DFT results

According to HSE06, CuHf3V8O24 (P-1) has a computed electronic band gap of 2.15 eV.
At the r²SCAN level, SnGeTeS (R3m, no. 160) shows a net magnetization of 0.00 Bohr magnetons per atom.
According to r²SCAN, intermetallic NpAl3 (Pm-3m, no. 221) has a square root of the Fermi-surface average of v_F² of 4.49 10⁵ m/s, a ħω_p,a of 3.63 eV, an ω_p,b of 3.63 eV and a c-axis plasma frequency of 3.63 eV.
At the r²SCAN+rVV10 level, wurtzite zinc telluride shows a D_calc of 5.67 g cm⁻³, a decomposition energy ΔE_d (compound minus competing phases) of 6 meV per atom and a cohesive energy of 2.60 eV/atom. As measured, ZnTe (F-43m) has a cohesive energy of 2.25 eV per atom (298 K). As measured, ZnTe (zincblende, F-43m) has a density of 5.636 g/cm³.
At the r²SCAN level, intermetallic GdNi4Al (Cmmm, no. 65) shows a net magnetization of 1.18 Bohr magnetons per atom.
According to r²SCAN, K6SeS2 (Immm, no. 71) has a mean atomic volume of 35.1 Å^3/atom.
According to DD-r²SCANH with spin-orbit coupling, Zn4PS2Br (I-42m, no. 121) has a lowest direct band-to-band transition energy minus band gap in DD-r2SCANH of 0.00 eV.
At the G₀W₀@r²SCAN, before the exciton level, BeWO4 (F-43m) shows a computed G0W0 band gap without excitonic effects of 7.96 eV.
At the r²SCAN level, an ordered In0.5Al0.5N(210) slab (Pna21, no. 33) shows a γ_surf of 1.90 J/m².
According to r²SCAN, the (013) surface plane of rubidium magnesium hydride Rb2MgH4 (Pnma, no. 62) has a γ_surf of 0.24 J/m².
At the r²SCAN level, the scandium oxide Sc4O5 (I4/m, no. 87) (non-spin-polarized) shows a formation energy from the elements of -3.48 eV/atom.
According to r²SCAN+U, manganese metasilicate clinopyroxene has a D_calc of 3.78 g cm⁻³. As measured, it has a density of 3.819 g/cm³ (primitive clinopyroxene).
According to r²SCAN+rVV10, Sr3Bi4Sb2O18 (P321, no. 150) has a B_0 of 92 GPa.
According to r²SCANh, CuMg23Mo7ReN32 (P1, no. 1) (anion: N) has a reaction energy for hydrolysis to NH3 of -2.34 eV per H₂O.
According to HSE06, Ga23Ge2As23 (P3m1, no. 156) has a computed electronic band gap of 0.18 eV.
At the r²SCAN level, La9Gd3OCl34 (Pm, no. 6) shows a mean atomic volume of 26.6 Å^3/atom.